First-principles data

According to PBEsol, Si: the Si(001) surface with 1 Cl, 1 P and 4 H added, structure 3035fd has a total energy change from the initial state of -4.56 eV.